Simulation summary

InAlLi2Se4 [#82] was studied in r2SCAN meta-GGA, where its conduction-band effective mass equals 0.30 m_e.
HfZrGe2O8 [Pm] was studied in DFT (PBEsol), where its conduction-band effective mass equals 0.76 m_e.
ZrHfSr2O6 [#87] was studied in DFT (PBEsol), where its conduction-band effective mass equals 0.66 m_e.
Al2GaScP4 [#6] was studied in DFT (PBEsol), where its conduction-band effective mass equals 0.36 m_e.